DFT results

When Al2GaP3 (I-4m2) is calculated with GGA-PBEsol, the density is 2.946 g/cm³ and the mean distance to the nearest neighbour is 2.363 Å.

We ran r²SCAN on germanium(II) selenide (Ibam) (P = 2 GPa) and found that its density is 5.419 g/cm³, its mean distance to the nearest neighbour is 2.536 Å and its shortest distance from Ge to another atom is 2.536 Å. In experiments on GeSe (orthorhombic, Pnma) at ambient pressure, the density is 5.52 g/cm³.

When O4TaW (Cmmm) is calculated with GGA-PBE, the density is 10.21 g/cm³, the mean distance to the nearest neighbour is 2.009 Å, the lattice constant a is 7.053 Å, the lattice constant b is 7.096 Å, the lattice constant c is 2.786 Å and the mean distance from the Ta site to its 6 nearest neighbours is 2.059 Å.

We ran GGA-PBEsol on fcc molybdenum (remark: doubtful) and found that its density is 10.24 g/cm³. Experimentally, Mo (cubic, Im-3m) has a density of 10.2 g/cm³.

We ran GGA-PBE on CdSb2Ta (P3m1) and found that its density is 7.169 g/cm³, its mean distance to the nearest neighbour is 2.801 Å, its lattice constant a is 4.470 Å, its lattice constant c is 7.187 Å and its mean distance from the Ta site to its 4 nearest neighbours is 2.811 Å.

We ran GGA-PBEsol on O6Pb2SnTi (P4mm) and found that its density is 8.540 g/cm³, its mean distance to the nearest neighbour is 2.047 Å, its lattice constant a is 5.615 Å, its lattice constant c is 4.175 Å and its shortest distance from Pb to another atom is 2.536 Å.

We ran GGA-PBEsol on Ge2O6TaY (Fm-3m) and found that its density is 6.081 g/cm³, its mean distance to the nearest neighbour is 2.171 Å, its lattice constant a is 8.234 Å and its mean distance from the Y site to its 6 nearest neighbours is 2.156 Å.

We ran GGA-PBE on Al4NbTi (F222) and found that its density is 4.105 g/cm³, its mean distance to the nearest neighbour is 2.750 Å, its lattice constant a is 5.178 Å, its lattice constant b is 8.344 Å, its lattice constant c is 9.313 Å and its mean distance from the Nb site to its 10 nearest neighbours is 2.832 Å.

We ran GGA-PBEsol on AlCu4Ni2Pt (R-3m) and found that its density is 10.37 g/cm³, its mean distance to the nearest neighbour is 2.458 Å, its lattice constant a is 4.061 Å, its lattice constant c is 19.96 Å and its mean distance from the Cu site to its 14 nearest neighbours is 2.655 Å.

When HfMg2O6Zr (P4/mmm) is calculated with GGA-PBE, the density is 5.036 g/cm³, the mean distance to the nearest neighbour is 2.209 Å, the lattice constant a is 5.781 Å, the lattice constant c is 4.087 Å and the mean distance from the Mg site to its 12 nearest neighbours is 2.891 Å.

We ran GGA-PBEsol on AgB2C2Li (P-3m1) and found that its density is 5.130 g/cm³, its mean distance to the nearest neighbour is 1.903 Å, its lattice constant a is 2.773 Å, its lattice constant c is 7.799 Å and its mean distance from the Ag site to its 18 nearest neighbours is 2.724 Å.

We ran GGA-PBEsol on Al3O6Sc (R3) and found that its density is 3.986 g/cm³, its mean distance to the nearest neighbour is 1.888 Å, its lattice constant a is 4.921 Å, its lattice constant c is 13.22 Å and its mean distance from the Sc site to its 6 nearest neighbours is 2.107 Å.

When CsCl-type AgLu is calculated with GGA-PBE, the density is 10.39 g/cm³, the mean distance to the nearest neighbour is 3.085 Å, the lattice constant a is 3.562 Å and the mean distance from the Ag site to its 8 nearest neighbours is 3.085 Å. Measurements on AgLu (Pm-3m) find a = 3.54 Å (CsCl type, 298 K).

When Ga4AsSb3 (P-43m) is calculated with GGA-PBEsol, the density is 5.523 g/cm³, the mean distance to the nearest neighbour is 2.553 Å, the lattice constant a is 6.002 Å and the mean distance from the As site to its 4 nearest neighbours is 2.506 Å.

We ran r²SCAN on carbon (Fd-3m) and found that its density is 3.536 g/cm³, its mean distance to the nearest neighbour is 1.542 Å, its lattice constant a is 3.560 Å and its mean distance from the C site to its 4 nearest neighbours is 1.542 Å. When C (Fd-3m) is measured, the density is 3.5 g/cm³ (diamond, 300 K) and a = 3.56 Å (diamond).

We ran GGA-PBEsol on C4LiZr (P-1) and found that its density is 3.497 g/cm³, its mean distance to the nearest neighbour is 1.597 Å, its lattice constant a is 3.498 Å, its lattice constant b is 3.579 Å, its lattice constant c is 6.092 Å and its mean distance from the Li site to its 10 nearest neighbours is 2.556 Å.